Calculated properties

LaPb3(110)/BaZnF4(010) stack | r2SCAN+rVV10 (remark: this method failed a lab check: work of separation) | work of separation: 0.556 J/m²
TaN(10-11) (P-62m)/SrN2O6(100) | r2SCAN+rVV10 with HSE06 band edges (remark: this method failed a lab check: a barrier's change between two metals on one substrate) | electron barrier: 1.35 eV | hole barrier: 4.43 eV
forsterite (Mg2SiO4) (Pnma) | DD-r2SCANH | excess of the least direct gap over the band gap by DD-r2SCANH: 0.00 eV
Fm-3m Pd(100) on Pnma Ca2GeO4(100), fit 2 | r2SCAN+rVV10 (remark: this method failed a lab check: work of separation) | work of separation: 0.963 J/m²